Calculated properties

RPBE//rev-vdW-DF2 predicts that bond scission Si3H8* → SiH3SiH2SiH2* + H* on Ru/Si-terminated CsCl-structure RuSi(110) bearing 6.2 coadsorbed CO per nm² (0.97 nm² surface supercell) (remark: not checked against measurements; it may split as it lands) has a reaction energy (each species adsorbed separately) of -0.28 eV. PBE0-D3(BJ) on r2SCAN+rVV10 geometries predicts that the reaction In-O + HCl → In-Cl + H-O of one molecule with one In-O bond in amorphous In2O3 (at one 2.24 Å bond picked as typical, with the attacked In bonded to 6 O, and the leaving O to 4 In at angles of 90°, 110° and 167° to the bond) (remark: the same calculation in r2SCAN+rVV10 missed its lab check on reaction energies; a learned potential made the glass; other bonds change too; the search is unsure in glasses with a metal; the molecule falls apart with no barrier; includes a lasting rearrangement of the glass) has a reaction energy (from the free gas and the empty glass, negative if favourable) of 0.83 eV. RPBE//rev-vdW-DF2 predicts that the reaction SiI2N(CH3)2* → N(CH3)2* + SiI2* on Si-terminated Mo5Si3(110) (remark: not checked against measurements) has a reaction energy (each species adsorbed separately) of -0.77 eV. HSE06-D3(BJ)//r2SCAN+rVV10 predicts that the etch step (*Ge)GeBr3 + HBr(g) → *GeH + GeBr4(g) (HBr breaking the last Ge-Ge back bond; once the site has reacted with 2 HBr) on Br-terminated Ge(100)-(2×1) (one Br per dimer atom) (1.28 nm² supercell) (remark: not checked against measurements; includes the strain of a crowded layer; may include the relief of strain in an etched pit) has a reaction energy (from the separated reactants to the separated products) of -0.60 eV, a reaction energy (from the separated reactants to the adsorbed products, before desorption) of -1.22 eV and a desorption energy of the gaseous product of 0.62 eV. r2SCAN+rVV10 gives the etch step *Ru + *O → RuO(g) (the Ru is an adatom, and takes O from the terrace) on Ru(10-10) with 1.1 O per nm² on its terrace (0.92 nm² cell) (remark: not checked against measurements; a structure isn't fully relaxed; its electronic state is in doubt; r2SCAN+rVV10's magnetism here may be an artefact) a reaction energy (to the adsorbed products, before desorption) of 0.02 eV. rev-vdW-DF2 gives the surface reaction HCOOH_ads → CHOH_ads + O_ads on single-crystal Pt(111) (remark: not checked against measurements) a reaction energy (each species adsorbed separately) of 0.72 eV. optB88-vdW//rev-vdW-DF2 gives dissociation of adsorbed CH3CH into adsorbed CH3 and CH on Al/Cu-terminated η2-CuAl(001) (axis setting b < c < a) (remark: not checked against measurements) a reaction energy (each species adsorbed separately) of -0.02 eV. HSE06-D3(BJ)//r2SCAN+rVV10 with a ωB97M-V cluster correction gives the etch step (*O)2SiF2 + HCl(g) → (*O)SiClF2 + *OH (HCl breaking the Si-O back bond; once the site has reacted with 1 HF) on α-cristobalite SiO2(101) with 4.9 NH2 per nm² (1.63 nm² cell) (remark: not checked against measurements; the surface is metastable, as it has a lower form) a reaction energy (from the separated reactants to the product) of 0.55 eV.